DFT results

PBEsol predicts that CoNi (Pmma) has a 300 K current-weighted mean free path of conduction electrons of 62 nm and a spin polarisation of the current towards the majority spin of 88 %.